Simulation summary

Within DFT (PBEsol), Ca2N2F [C2/c] (+2% biaxial strain in the (001) plane) is found to have a calculated band gap of 0.0 eV.